Simulation summary

Calculations on the metal with the most spin at an O vacancy holding one H (charge 0; with one electron trapped on metals) in amorphous InGaZnO4 of low density (5.53 g/cm³) with HSE06 on r²SCAN geometries (remark: not checked against measurements; a learned potential made the glass; this method's Ga and In couplings were 30 to 70% too small in two measured radicals; the isotropic part lacks core polarization; such forms are almost never the stable ones; most sites may ionize in a larger cell; some sites aren't minima in HSE06) yield an isotropic ¹¹⁵In hfcc, mean across 21 sites where it is In of 5100 MHz, a lowest ¹¹⁵In Fermi contact hyperfine coupling over 21 sites where the metal in question is In of 2587 MHz, a maximum isotropic ¹¹⁵In hyperfine coupling constant among 21 sites where that atom is In of 8928 MHz, a 1σ scatter of the ¹¹⁵In Fermi contact term A_iso across 21 sites where that is In of 1642 MHz and an a_iso(¹¹⁵In), mean of 8 sites with 4 O bonded of 4772 MHz. With r2SCAN, we obtain for an In atom (neighbours O at 2.02, 2.04, 2.08 and 2.12 Å; nearest metal In at 3.31 Å; 2.71 Å from the defect) at an O vacancy (charge +1; the missing O was bonded to 2 In, 1 Ga and 1 Zn; nearest metals Zn at 1.9 Å, Ga at 2.0 Å, In at 2.5 Å, In at 2.7 Å and Ga at 3.2 Å) in amorphous In-Ga-Zn oxide (In:Ga:Zn = 4:1:1) (remark: not checked against measurements; a learned potential made the glass; the structure isn't a minimum in HSE06; this method's Ga and In couplings were 30 to 70% too small in two measured radicals; the isotropic part lacks core polarization; this form is never the stable one in HSE06) a ¹¹⁵In isotropic hyperfine coupling constant of -27.8 MHz, a weakest principal hyperfine coupling to the indium-115 nucleus of -26.9 MHz, an intermediate-magnitude principal value of the ¹¹⁵In hyperfine tensor of -27.2 MHz and a strongest principal hyperfine coupling to the indium-115 nucleus of -29.4 MHz.